PBE run on trigonal Pb₂CSn (P3m1) finished: volume = 27 Å^3/atom
PBE run on tetragonal PdNi (P4/nmm), 2:2 superlattice finished: volume = 13 Å^3/atom